| crystal | space group | method | calculated bandgap difference (lowest direct − fundamental, DD-RSH-CAM) [eV] |
|---|---|---|---|
| Yb2ScTaO6 | P21/c | DD-RSH-CAM with spin-orbit coupling | 0.00 |
| Si3As2H6 | I2_13 | DD-RSH-CAM with spin-orbit coupling | 0.05 |